First-principles data

According to r²SCAN with HSE06's shift, GeTeSe glass (atomic ratio Ge:Te:Se = 16:34:50) (remark: a learned potential made the glass) has a refractive index n at λ = 1550 nm of 3.224.

At the r²SCAN+rVV10 level, amorphous Zn52Si28W20 oxide (remark: a learned potential made the glass) shows a mass density (ρ) of 4.914 g/cc, a modulus of elasticity of 61.3 GPa, a mean cation coordination number of 4.36, an average bond distance of 1.856 Å and an energy of formation of -2.21 eV atom⁻¹.

At the r²SCAN+rVV10 level, Hf–La–Lu–O glass (27 at.% Hf, 4.2 at.% La, 3.5 at.% Lu and 65.4 at.% O) (remark: a learned potential made the glass) shows a mass density (ρ) of 8.927 g/cc, a modulus of elasticity of 127 GPa, a mean cation coordination number of 6.42, an average bond distance of 2.175 Å and an energy of formation of -3.75 eV atom⁻¹.

According to r2SCAN, Si–B–O–N glass (21.5 at.% Si, 14.9 at.% B, 59.7 at.% O and 3.8 at.% N) (remark: a learned potential made the glass) has an εs of 3.80.

According to r²SCAN with HSE06's shift, Si–Al–B–Mg–O glass (18.4 at.% Si, 6.4 at.% Al, 6.4 at.% B, 6.4 at.% Mg and 62.4 at.% O) (remark: a learned potential made the glass) has a theoretical band gap energy by the Tauc method of 6.75 eV and a refractive index n at λ = 633 nm of 1.540.

At the r²SCAN with HSE06's shift level, SiAsTeSe glass (atomic ratio Si:As:Te:Se = 31:19:13:37) (remark: a learned potential made the glass; this method failed a lab check: Tauc gap, between like materials) shows a theoretical band gap energy by the Tauc method of 1.73 eV.

According to r2SCAN, amorphous Ti64Y21N15 (remark: a learned potential made the glass) has a mass density (ρ) of 4.624 g/cc, a mean coordination number ⟨r⟩ of 11.2, an average bond distance of 2.925 Å and an energy of formation of -0.387 eV atom⁻¹.

At the r2SCAN level, Zn–Ge–W–Mg–O glass (19.2 at.% Zn, 7.7 at.% Ge, 7.7 at.% W, 3.8 at.% Mg and 61.5 at.% O) (remark: a learned potential made the glass) shows an εs of 11.6.

At the r²SCAN with HSE06's shift level, Si–La–O–N glass (28.4 at.% Si, 8 at.% La, 53.5 at.% O and 10.2 at.% N) (remark: a learned potential made the glass) shows a theoretical band gap energy by the Tauc method of 5.50 eV and a refractive index n at λ = 633 nm of 1.710.

According to HSE06, amorphous La50Al31Si19 oxide (remark: a learned potential made the glass) has a theoretical bandgap energy with band tails included of 5.38 eV.

According to r2SCAN, Si–Sr–Mg–O glass (27.8 at.% Si, 5.1 at.% Sr, 3.2 at.% Mg and 63.9 at.% O) (remark: a learned potential made the glass) has an εs of 5.54.

According to r2SCAN, non-crystalline NiWB (atomic ratio Ni:W:B = 66:19:15) (remark: a learned potential made the glass) has a mass density (ρ) of 11.53 g/cc, a mean coordination number ⟨r⟩ of 12.1, an average bond distance of 2.474 Å and an energy of formation of 0.0150 eV atom⁻¹.

At the r²SCAN with HSE06's shift level, Hf–Si–Al–O–N glass (29.5 at.% Hf, 6.6 at.% Si, 2.7 at.% Al, 30.6 at.% O and 30.6 at.% N) (remark: a learned potential made the glass) shows a theoretical band gap energy by the Tauc method of 3.49 eV and a refractive index n at λ = 633 nm of 2.327.

At the r²SCAN+D3 level, GaGeSe glass (atomic ratio Ga:Ge:Se = 13:19:68) (remark: a learned potential made the glass) shows a ΔEf of -0.282 eV atom⁻¹.

According to r²SCAN with HSE06's shift, amorphous B61Al39 oxide (remark: a learned potential made the glass) has a theoretical band gap energy by the Tauc method of 6.89 eV and a refractive index n at λ = 633 nm of 1.539.

According to r2SCAN, SiCN:H glass (52 at.% Si, 11 at.% C, 27 at.% N and 10 at.% H, ρ = 2.604 g/cm³) (remark: a learned potential made the glass) has an εs of 12.5.